Relaxed structures from a DFT study of these cases:
- tricarbonyl(trimethylenemethane)ruthenium adsorbed on Co(0001), with a full layer of H in fcc hollows
- the reaction Ru(tmm)(CO)3 → Ru(tmm)(CO)2* + CO* (Ru(tmm)(CO)3 = tricarbonyl(trimethylenemethane)ruthenium) on Co(0001), with a full layer of H in fcc hollows
- the reaction Ru(tmm)(CO)3 → C7H5O3Ru* + H* (by C-H scission; Ru(tmm)(CO)3 = tricarbonyl(trimethylenemethane)ruthenium) on Co(0001), with a full layer of H in fcc hollows

They can include metastable forms and reference structures, such as a clean host or a free molecule. Learned potentials proposed many of the starting structures, and made any amorphous part.

A slab (C7Co64H22O3Ru, net moment 113.7 μB), relaxed in r2SCAN+rVV10 with the first 32 atoms held:
97
Lattice="9.8533 0 0 -4.9267 8.5332 0 0 0 27.5" pbc="T T F"
Co 0 1.422 6
Co 2.463 1.422 6
Co 4.927 1.422 6
Co 7.39 1.422 6
Co -1.232 3.556 6
Co 1.232 3.556 6
Co 3.695 3.556 6
Co 6.158 3.556 6
Co -2.463 5.689 6
Co 0 5.689 6
Co 2.463 5.689 6
Co 4.927 5.689 6
Co -3.695 7.822 6
Co -1.232 7.822 6
Co 1.232 7.822 6
Co 3.695 7.822 6
Co 1.232 0.711 8.001
Co 3.695 0.711 8.001
Co 6.158 0.711 8.001
Co 8.622 0.711 8.001
Co 0 2.844 8.001
Co 2.463 2.844 8.001
Co 4.927 2.844 8.001
Co 7.39 2.844 8.001
Co -1.232 4.978 8.001
Co 1.232 4.978 8.001
Co 3.695 4.978 8.001
Co 6.158 4.978 8.001
Co -2.463 7.111 8.001
Co 0 7.111 8.001
Co 2.463 7.111 8.001
Co 4.927 7.111 8.001
Co -0.004 1.425 10.056
Co 2.458 1.425 10.054
Co 4.922 1.425 10.052
Co 7.387 1.425 10.054
Co -1.235 3.558 10.056
Co 1.226 3.559 10.056
Co 3.689 3.559 10.053
Co 6.155 3.559 10.054
Co -2.467 5.691 10.056
Co -0.004 5.69 10.056
Co 2.458 5.691 10.056
Co 4.922 5.691 10.057
Co -3.699 7.824 10.057
Co -1.236 7.823 10.054
Co 1.228 7.823 10.054
Co 3.691 7.824 10.057
Co 1.23 0.714 12.038
Co 3.689 0.709 12.023
Co 6.16 0.71 12.023
Co 8.619 0.713 12.036
Co -0.002 2.843 12.039
Co 2.456 2.847 12.032
Co 7.391 2.847 12.033
Co 4.925 2.851 12.023
Co -1.235 4.98 12.037
Co 1.231 4.98 12.037
Co 3.693 4.979 12.037
Co 6.157 4.979 12.037
Co -2.465 7.111 12.038
Co -0.002 7.108 12.033
Co 2.461 7.111 12.038
Co 4.925 7.112 12.037
H 3.69 2.136 12.933
H 6.163 2.135 12.936
H 0.001 8.529 12.936
H 0.001 0.002 12.963
H 1.235 2.132 12.97
H 8.618 2.133 12.967
H 0 4.266 12.962
H 2.467 4.263 12.965
H 4.927 4.272 12.959
H 7.387 4.263 12.966
H -3.693 6.399 12.965
H -1.23 6.404 12.967
H 1.231 6.403 12.968
H 3.693 6.399 12.965
H -2.468 8.53 12.959
H 2.469 8.53 12.959
C 4.92 1.431 15.447
H 2.777 1.149 15.645
H 3.909 3.343 15.633
H 5.745 3.43 15.636
H 7.08 1.353 15.651
H -1.156 8.135 15.656
H 1.31 8.252 15.659
C 3.746 0.679 15.765
C 6.159 0.794 15.769
C 4.853 2.826 15.754
Ru 4.916 1.444 17.524
C 3.448 2.208 18.484
C 6.303 2.346 18.484
C 0.066 8.334 18.501
O 2.548 2.673 19.012
O 7.151 2.901 19.014
O 0.116 7.329 19.043

A slab (C7Co64H22O3Ru, net moment 113.7 μB), relaxed in r2SCAN+rVV10 with the first 32 atoms held:
97
Lattice="9.8533 0 0 -4.9267 8.5332 0 0 0 27.5" pbc="T T F"
Co 0 1.422 6
Co 2.463 1.422 6
Co 4.927 1.422 6
Co 7.39 1.422 6
Co -1.232 3.556 6
Co 1.232 3.556 6
Co 3.695 3.556 6
Co 6.158 3.556 6
Co -2.463 5.689 6
Co 0 5.689 6
Co 2.463 5.689 6
Co 4.927 5.689 6
Co -3.695 7.822 6
Co -1.232 7.822 6
Co 1.232 7.822 6
Co 3.695 7.822 6
Co 1.232 0.711 8.001
Co 3.695 0.711 8.001
Co 6.158 0.711 8.001
Co 8.622 0.711 8.001
Co 0 2.844 8.001
Co 2.463 2.844 8.001
Co 4.927 2.844 8.001
Co 7.39 2.844 8.001
Co -1.232 4.978 8.001
Co 1.232 4.978 8.001
Co 3.695 4.978 8.001
Co 6.158 4.978 8.001
Co -2.463 7.111 8.001
Co 0 7.111 8.001
Co 2.463 7.111 8.001
Co 4.927 7.111 8.001
Co -0.005 1.423 10.051
Co 2.459 1.425 10.054
Co 4.922 1.425 10.057
Co 7.385 1.425 10.054
Co -1.238 3.56 10.051
Co 1.229 3.56 10.051
Co 3.692 3.559 10.056
Co 6.152 3.559 10.057
Co -2.47 5.693 10.056
Co -0.005 5.692 10.054
Co 2.46 5.693 10.056
Co 4.922 5.692 10.058
Co -3.7 7.823 10.057
Co -1.237 7.825 10.057
Co 1.227 7.825 10.057
Co 3.69 7.823 10.056
Co 1.229 0.707 12.032
Co 3.691 0.713 12.038
Co 6.157 0.713 12.038
Co 8.62 0.707 12.032
Co -0.003 2.846 12.007
Co 4.924 2.845 12.038
Co 7.384 2.85 12.032
Co 2.465 2.85 12.031
Co -1.24 4.981 12.031
Co 1.235 4.981 12.032
Co 3.69 4.977 12.039
Co 6.158 4.978 12.04
Co -2.465 7.114 12.038
Co -0.002 7.111 12.037
Co 2.459 7.114 12.038
Co 4.924 7.116 12.039
H 1.235 2.132 12.929
H 8.619 2.131 12.931
H 0 4.271 12.929
H -0.001 0.006 12.97
H 2.463 0.002 12.968
H 4.927 0 12.962
H 7.39 0.002 12.966
H 3.693 2.133 12.966
H 6.16 2.132 12.966
H -2.458 4.264 12.971
H 2.458 4.264 12.972
H 4.927 4.268 12.965
H -3.696 6.4 12.964
H -1.23 6.399 12.965
H 1.23 6.398 12.966
H 3.695 6.4 12.963
C -0.123 2.87 15.485
H 2.032 2.636 15.608
H 0.852 4.803 15.636
H 1.075 1.067 15.654
H 8.462 1.128 15.744
H -0.985 4.85 15.704
C 1.078 2.145 15.764
H 7.582 2.743 15.765
C -0.076 4.266 15.792
C 8.519 2.205 15.851
Ru -0.046 2.885 17.561
C -0.052 1.239 18.536
C 1.445 3.679 18.459
C -1.415 3.756 18.575
O 2.355 4.165 18.95
O -0.057 0.232 19.077
O -2.253 4.289 19.14

A slab (C7Co64H22O3Ru, net moment 113.7 μB), relaxed in r2SCAN+rVV10 with the first 32 atoms held:
97
Lattice="9.8533 0 0 -4.9267 8.5332 0 0 0 27.5" pbc="T T F"
Co 0 1.422 6
Co 2.463 1.422 6
Co 4.927 1.422 6
Co 7.39 1.422 6
Co -1.232 3.556 6
Co 1.232 3.556 6
Co 3.695 3.556 6
Co 6.158 3.556 6
Co -2.463 5.689 6
Co 0 5.689 6
Co 2.463 5.689 6
Co 4.927 5.689 6
Co -3.695 7.822 6
Co -1.232 7.822 6
Co 1.232 7.822 6
Co 3.695 7.822 6
Co 1.232 0.711 8.001
Co 3.695 0.711 8.001
Co 6.158 0.711 8.001
Co 8.622 0.711 8.001
Co 0 2.844 8.001
Co 2.463 2.844 8.001
Co 4.927 2.844 8.001
Co 7.39 2.844 8.001
Co -1.232 4.978 8.001
Co 1.232 4.978 8.001
Co 3.695 4.978 8.001
Co 6.158 4.978 8.001
Co -2.463 7.111 8.001
Co 0 7.111 8.001
Co 2.463 7.111 8.001
Co 4.927 7.111 8.001
Co -0.004 1.426 10.056
Co 2.457 1.426 10.055
Co 4.921 1.425 10.05
Co 7.387 1.425 10.052
Co -1.235 3.559 10.056
Co 1.226 3.559 10.057
Co 3.688 3.56 10.054
Co 6.154 3.56 10.053
Co -2.468 5.692 10.057
Co -0.005 5.691 10.057
Co 2.459 5.691 10.057
Co 4.922 5.692 10.057
Co -3.7 7.825 10.058
Co -1.237 7.824 10.055
Co 1.227 7.822 10.053
Co 3.69 7.825 10.056
Co 1.23 0.713 12.038
Co 3.689 0.711 12.03
Co 6.157 0.707 12.015
Co 8.621 0.714 12.035
Co -0.003 2.844 12.038
Co 2.459 2.846 12.034
Co 7.394 2.849 12.027
Co 4.919 2.853 12.022
Co -1.235 4.979 12.038
Co 1.229 4.981 12.038
Co 3.695 4.978 12.04
Co 6.154 4.977 12.04
Co -2.465 7.113 12.038
Co -0.003 7.11 12.034
Co 2.461 7.111 12.035
Co 4.923 7.113 12.036
H 4.921 0 12.943
H 7.397 0.001 12.949
H 3.696 2.131 12.948
H 6.155 2.136 12.915
H 2.464 0.001 12.967
H 9.851 0.002 12.965
H 1.233 2.134 12.966
H 8.62 2.128 12.965
H -0.001 4.266 12.964
H 2.464 4.265 12.965
H 4.929 4.265 12.972
H 7.388 4.268 12.964
H -3.694 6.399 12.963
H -1.23 6.4 12.967
H 1.231 6.405 12.967
H 3.693 6.399 12.965
C 5.849 1.444 15.483
H 3.719 1.05 15.633
H 0.542 7.843 15.605
H 7.876 2.174 15.745
H 4.19 2.826 15.704
H 2.317 8.321 15.654
C 6.208 0.087 15.761
C 4.495 1.79 15.79
H 6.572 3.47 15.766
C 6.826 2.42 15.851
Ru 5.812 1.372 17.559
C 4.633 0.162 18.457
C 7.395 0.918 18.534
C 5.358 2.929 18.573
O -1.013 7.955 18.949
O 8.365 0.643 19.073
O 5.079 3.883 19.139

A slab (C7Co64H22O3Ru, net moment 113.7 μB), relaxed in r2SCAN+rVV10 with the first 32 atoms held:
97
Lattice="9.8533 0 0 -4.9267 8.5332 0 0 0 27.5" pbc="T T F"
Co 0 1.422 6
Co 2.463 1.422 6
Co 4.927 1.422 6
Co 7.39 1.422 6
Co -1.232 3.556 6
Co 1.232 3.556 6
Co 3.695 3.556 6
Co 6.158 3.556 6
Co -2.463 5.689 6
Co 0 5.689 6
Co 2.463 5.689 6
Co 4.927 5.689 6
Co -3.695 7.822 6
Co -1.232 7.822 6
Co 1.232 7.822 6
Co 3.695 7.822 6
Co 1.232 0.711 8.001
Co 3.695 0.711 8.001
Co 6.158 0.711 8.001
Co 8.622 0.711 8.001
Co 0 2.844 8.001
Co 2.463 2.844 8.001
Co 4.927 2.844 8.001
Co 7.39 2.844 8.001
Co -1.232 4.978 8.001
Co 1.232 4.978 8.001
Co 3.695 4.978 8.001
Co 6.158 4.978 8.001
Co -2.463 7.111 8.001
Co 0 7.111 8.001
Co 2.463 7.111 8.001
Co 4.927 7.111 8.001
Co -0.005 1.426 10.053
Co 2.461 1.426 10.053
Co 4.923 1.426 10.056
Co 7.384 1.426 10.056
Co -1.236 3.558 10.056
Co 1.227 3.558 10.056
Co 3.691 3.558 10.056
Co 6.154 3.557 10.057
Co -2.468 5.69 10.054
Co -0.004 5.692 10.058
Co 2.459 5.691 10.057
Co 4.922 5.689 10.054
Co -3.699 7.825 10.051
Co -1.235 7.825 10.055
Co 1.227 7.825 10.057
Co 3.689 7.825 10.053
Co 1.233 0.717 12.019
Co 3.696 0.713 12.034
Co 6.157 0.71 12.038
Co 8.614 0.717 12.03
Co -0.004 2.845 12.038
Co 2.463 2.847 12.035
Co 4.923 2.847 12.038
Co 7.391 2.847 12.038
Co -1.234 4.979 12.037
Co 1.229 4.979 12.037
Co 3.694 4.98 12.039
Co 6.155 4.977 12.034
Co -2.462 7.11 12.026
Co -0.003 7.114 12.038
Co 2.462 7.113 12.037
Co 4.921 7.108 12.02
H 9.851 0.002 12.923
H 6.157 6.401 12.941
H -2.459 8.532 12.94
H 4.924 0 12.968
H -1.227 2.131 12.971
H 1.231 2.139 12.954
H 3.692 2.13 12.965
H 6.158 2.134 12.962
H -2.465 4.271 12.965
H -0.001 4.265 12.966
H 2.465 4.266 12.965
H 4.928 4.269 12.97
H -1.23 6.398 12.963
H 1.232 6.401 12.963
H 3.693 6.4 12.961
H 2.467 8.532 12.966
C -3.927 8.049 15.471
H 2.64 0.929 15.629
H 0.961 1.68 15.64
H 8.816 0.234 15.684
H 6.33 5.929 15.702
H 4.076 6.938 15.713
H -2.033 7.005 15.665
C 1.573 0.793 15.761
C -3.106 6.924 15.797
C 4.543 7.912 15.808
Ru -3.903 8.083 17.548
C 0.075 0.91 18.501
C 5.284 6.593 18.546
C -2.247 8.26 18.491
O -0.501 1.746 19.027
O -1.235 8.366 19.012
O 4.875 5.68 19.1

A slab (C7Co64H22O3Ru, net moment 113.7 μB), relaxed in r2SCAN+rVV10 with the first 32 atoms held:
97
Lattice="9.8533 0 0 -4.9267 8.5332 0 0 0 27.5" pbc="T T F"
Co 0 1.422 6
Co 2.463 1.422 6
Co 4.927 1.422 6
Co 7.39 1.422 6
Co -1.232 3.556 6
Co 1.232 3.556 6
Co 3.695 3.556 6
Co 6.158 3.556 6
Co -2.463 5.689 6
Co 0 5.689 6
Co 2.463 5.689 6
Co 4.927 5.689 6
Co -3.695 7.822 6
Co -1.232 7.822 6
Co 1.232 7.822 6
Co 3.695 7.822 6
Co 1.232 0.711 8.001
Co 3.695 0.711 8.001
Co 6.158 0.711 8.001
Co 8.622 0.711 8.001
Co 0 2.844 8.001
Co 2.463 2.844 8.001
Co 4.927 2.844 8.001
Co 7.39 2.844 8.001
Co -1.232 4.978 8.001
Co 1.232 4.978 8.001
Co 3.695 4.978 8.001
Co 6.158 4.978 8.001
Co -2.463 7.111 8.001
Co 0 7.111 8.001
Co 2.463 7.111 8.001
Co 4.927 7.111 8.001
Co -0.005 1.425 10.056
Co 2.458 1.425 10.058
Co 4.921 1.425 10.056
Co 7.385 1.424 10.054
Co -1.236 3.558 10.054
Co 1.227 3.558 10.057
Co 3.689 3.559 10.056
Co 6.153 3.557 10.053
Co -2.468 5.692 10.053
Co -0.004 5.692 10.055
Co 2.458 5.692 10.056
Co 4.921 5.692 10.054
Co -3.701 7.825 10.055
Co -1.236 7.826 10.056
Co 1.227 7.824 10.056
Co 3.689 7.825 10.056
Co 1.229 0.711 12.039
Co 3.692 0.713 12.039
Co 6.154 0.71 12.029
Co 8.621 0.713 12.035
Co -0.004 2.843 12.036
Co 2.461 2.845 12.037
Co 4.921 2.846 12.034
Co 7.39 2.845 12.03
Co -1.235 4.98 12.03
Co 1.23 4.98 12.034
Co 3.693 4.981 12.038
Co 6.155 4.975 12.025
Co -2.462 7.116 12.03
Co -0.003 7.112 12.038
Co 2.461 7.111 12.038
Co 4.918 7.116 12.033
H 6.157 2.138 12.947
H -3.696 6.406 12.936
H 2.463 -0.001 12.967
H 4.925 -0.001 12.964
H 7.392 0 12.955
H 1.23 2.133 12.964
H 3.698 2.133 12.967
H 8.618 2.133 12.964
H -2.461 4.262 12.952
H 0.001 4.265 12.953
H 2.462 4.268 12.964
H 4.924 4.265 12.961
H -1.235 6.398 12.961
H 1.229 6.401 12.965
H 3.697 6.399 12.97
H 4.927 8.532 12.967
H 6.37 5.115 14.9
H -1.054 4.727 15.07
O 7.024 1.476 15.585
C 6.378 5.457 15.927
C -1.098 5.071 16.096
C 7.105 2.406 16.249
H 5.465 5.922 16.281
C -2.229 5.839 16.517
H -0.146 5.23 16.587
Ru 7.258 3.963 17.345
C -2.287 6.115 17.919
H -3.172 6.591 18.321
C 5.666 3.663 18.364
H -1.363 6.294 18.454
C -1.362 3.202 18.595
O 4.697 3.522 18.954
O -0.604 2.773 19.336

A slab (C7Co64H22O3Ru, net moment 113.7 μB), relaxed in r2SCAN+rVV10 with the first 32 atoms held:
97
Lattice="9.8533 0 0 -4.9267 8.5332 0 0 0 27.5" pbc="T T F"
Co 0 1.422 6
Co 2.463 1.422 6
Co 4.927 1.422 6
Co 7.39 1.422 6
Co -1.232 3.556 6
Co 1.232 3.556 6
Co 3.695 3.556 6
Co 6.158 3.556 6
Co -2.463 5.689 6
Co 0 5.689 6
Co 2.463 5.689 6
Co 4.927 5.689 6
Co -3.695 7.822 6
Co -1.232 7.822 6
Co 1.232 7.822 6
Co 3.695 7.822 6
Co 1.232 0.711 8.001
Co 3.695 0.711 8.001
Co 6.158 0.711 8.001
Co 8.622 0.711 8.001
Co 0 2.844 8.001
Co 2.463 2.844 8.001
Co 4.927 2.844 8.001
Co 7.39 2.844 8.001
Co -1.232 4.978 8.001
Co 1.232 4.978 8.001
Co 3.695 4.978 8.001
Co 6.158 4.978 8.001
Co -2.463 7.111 8.001
Co 0 7.111 8.001
Co 2.463 7.111 8.001
Co 4.927 7.111 8.001
Co -0.004 1.424 10.057
Co 2.459 1.424 10.056
Co 4.922 1.423 10.053
Co 7.386 1.422 10.053
Co -1.234 3.558 10.054
Co 1.227 3.558 10.056
Co 3.689 3.558 10.053
Co 6.154 3.557 10.052
Co -2.466 5.691 10.054
Co -0.003 5.691 10.056
Co 2.458 5.691 10.056
Co 4.921 5.691 10.054
Co -3.699 7.824 10.057
Co -1.235 7.824 10.056
Co 1.227 7.823 10.056
Co 3.69 7.823 10.056
Co 1.23 0.712 12.037
Co 3.694 0.71 12.037
Co 6.156 0.706 12.033
Co 8.618 0.71 12.037
Co -0.001 2.846 12.037
Co 2.46 2.847 12.036
Co 4.921 2.844 12.022
Co 7.392 2.844 12.021
Co -1.23 4.98 12.034
Co 1.23 4.975 12.037
Co 3.689 4.981 12.034
Co 6.156 4.983 12.024
Co -2.464 7.112 12.037
Co -0.005 7.114 12.037
Co 2.464 7.113 12.037
Co 4.924 7.111 12.037
H 6.159 2.126 12.931
H -2.459 4.269 12.938
H 4.923 4.27 12.937
H 4.929 0.004 12.971
H 7.388 0.004 12.969
H -1.225 2.129 12.956
H 1.232 2.134 12.965
H 3.689 2.129 12.954
H -0.004 4.265 12.969
H 2.468 4.265 12.969
H -3.695 6.405 12.96
H -1.234 6.396 12.967
H 1.232 6.399 12.958
H 3.697 6.395 12.968
H -2.462 8.532 12.965
H 4.926 8.532 12.964
C 6.165 3.512 15.445
H 7.327 1.686 15.613
H 4.861 1.783 15.6
H 4.004 3.41 15.63
C 4.929 2.856 15.74
H -1.544 3.24 15.653
H -2.693 5.425 15.693
H 5.323 5.498 15.683
C 7.342 2.761 15.753
C 6.218 4.898 15.791
Ru 6.152 3.466 17.521
C 6.078 1.793 18.445
C -2.244 4.209 18.515
C 4.751 4.327 18.5
O 6.031 0.769 18.951
O 3.895 4.853 19.045
O -1.353 4.662 19.069

A slab (C7Co64H22O3Ru, net moment 113.4 μB), relaxed in r2SCAN+rVV10 with the first 32 atoms held:
97
Lattice="9.8533 0 0 -4.9267 8.5332 0 0 0 27.5" pbc="T T F"
Co 0 1.422 6
Co 2.463 1.422 6
Co 4.927 1.422 6
Co 7.39 1.422 6
Co -1.232 3.556 6
Co 1.232 3.556 6
Co 3.695 3.556 6
Co 6.158 3.556 6
Co -2.463 5.689 6
Co 0 5.689 6
Co 2.463 5.689 6
Co 4.927 5.689 6
Co -3.695 7.822 6
Co -1.232 7.822 6
Co 1.232 7.822 6
Co 3.695 7.822 6
Co 1.232 0.711 8.001
Co 3.695 0.711 8.001
Co 6.158 0.711 8.001
Co 8.622 0.711 8.001
Co 0 2.844 8.001
Co 2.463 2.844 8.001
Co 4.927 2.844 8.001
Co 7.39 2.844 8.001
Co -1.232 4.978 8.001
Co 1.232 4.978 8.001
Co 3.695 4.978 8.001
Co 6.158 4.978 8.001
Co -2.463 7.111 8.001
Co 0 7.111 8.001
Co 2.463 7.111 8.001
Co 4.927 7.111 8.001
Co -0.005 1.425 10.041
Co 7.389 1.426 10.044
Co -1.238 3.562 10.042
Co 1.24 3.552 10.048
Co 6.146 3.554 10.043
Co -2.463 5.69 10.043
Co -0.005 5.688 10.047
Co 2.456 5.693 10.046
Co 4.923 5.692 10.046
Co -3.699 7.82 10.044
Co -1.236 7.836 10.05
Co 1.228 7.822 10.045
Co 2.466 1.426 10.072
Co 4.92 1.423 10.068
Co 3.689 3.555 10.068
Co 3.691 7.824 10.051
Co 1.209 0.693 11.985
Co 6.19 0.702 11.994
Co 8.619 0.715 12.045
Co 7.403 2.844 12.012
Co -0.028 2.858 12.004
Co -1.23 4.981 12.024
Co 1.218 4.989 12.025
Co 3.689 5.005 11.993
Co 6.168 4.996 12.011
Co -2.472 7.094 12.019
Co 0.004 7.091 12.009
Co 2.457 7.115 12.045
Co 4.931 7.111 12.045
Co 3.689 0.742 12.102
Co 2.487 2.839 12.094
Co 4.906 2.831 12.07
H 1.185 2.138 12.865
H 6.187 2.127 12.911
H 2.438 4.296 12.924
H 4.948 4.293 12.889
H 7.376 4.262 12.93
H -1.239 6.415 12.947
H -2.484 8.492 12.912
H 0.037 8.509 12.881
H -1.227 2.135 12.967
H 0.014 4.258 12.952
H 1.238 6.395 12.972
H 3.694 6.42 12.957
H 6.159 6.395 12.977
H 2.472 8.528 12.974
H 4.917 8.53 12.959
H 3.715 2.186 13.195
H 6.036 3.595 14.843
H 3.92 4.94 14.846
Ru 3.552 2.06 15.04
C 4.062 0.256 15.235
C 1.703 1.748 15.251
O 0.603 1.568 15.539
O -0.538 7.725 15.53
C 5.583 2.957 15.59
C 3.534 4.269 15.604
C -1 4.624 15.641
H 6.244 2.244 16.068
H 2.62 4.579 16.095
C 4.452 3.439 16.31
O -0.071 4.6 16.278
C 3.831 2.468 17.165
H 4.455 1.736 17.663
H 2.911 2.731 17.672
